compound & symmetry & case & functional & remark & hole effective mass m$_h$* harmonically averaged over directions [m0] \\
\hline
ordered Hf$_{0.5}$Zr$_{0.5}$SnS$_4$ & C2/m & +1% uniaxial strain parallel to [010] & r2SCAN & doubtful & 0.776 \\